DFT results

DFT-r2SCAN run on FeCo14Ge (P4/mmm) finished: volume = 11 Å³/atom
r2SCAN+rVV10 run on RbPbHgBr5 (C2/c) finished: volume = 37 Å³/atom
DFT-r2SCAN run on LaNiCu2 (Cmcm) finished: volume = 17 Å³/atom
DFT-r2SCAN run on Ni2Pt5Ge (Pbam) finished: volume = 14 Å³/atom
r2SCAN+rVV10 run on KTlCd2Cl6 (C2/c) finished: volume = 28 Å³/atom
DFT-r2SCAN run on ZrMnSi (P4/nmm) finished: volume = 16 Å³/atom
DFT-r2SCAN run on FeRh3 (Cmmm) finished: volume = 13 Å³/atom
r2SCAN+rVV10 run on Tl3BrF2 (P21/m) finished: volume = 26 Å³/atom
DFT-r2SCAN run on Y3Ni4Sn2Si2 (Immm) finished: volume = 18 Å³/atom
r2SCAN+U+rVV10 run on RbCdFe2Br8 (C2/m) finished: volume = 33 Å³/atom
r2SCAN+rVV10 run on Cs5AgBi2 (R-3m) finished: volume = 47 Å³/atom
DFT-r2SCAN run on Li2YBiS4 (P2/m) finished: volume = 21 Å³/atom
DFT-r2SCAN run on RuRh5Pt2 (I4/mmm) finished: volume = 14 Å³/atom
DFT-r2SCAN run on FeRh2Al8 (Immm) finished: volume = 15 Å³/atom
DFT-r2SCAN run on Ti6NiSb2 (P-62m) finished: volume = 17 Å³/atom
DFT-r2SCAN run on CrRu5Si4 (P4/mmm) finished: volume = 13 Å³/atom
DFT-r2SCAN run on Sc4Ir3Zn (I4/mmm) finished: volume = 17 Å³/atom
DFT-r2SCAN run on AcInO2Se (P21/m) finished: volume = 23 Å³/atom
r2SCAN+rVV10 run on KPb2Cl6 (P42/mnm) finished: volume = 33 Å³/atom
DFT-r2SCAN run on Sc8CTe3Se3 (R-3m) finished: volume = 23 Å³/atom
r2SCAN+U run on CsNaNpI6 (P-31c) finished: volume = 53 Å³/atom
r2SCAN+rVV10 run on C14H18ClNO2 (P-1) finished: volume = 9 Å³/atom
DFT-r2SCAN run on LaMg5Pd2 (Immm) finished: volume = 22 Å³/atom
DFT-r2SCAN run on MgPt4CuAl2 (R-3m) finished: volume = 14 Å³/atom